Computed values

ordered Mo$_{0.5}$W$_{0.5}$Pt$_{2}$ [P6/mmm, No. 191] by rMS-RPBEl (remark: doubtful: it includes the strain energy of another functional's geometry) => energy of mixing from MoPt2 and WPt2 in the P6/mmm structure -2.926 meV/atom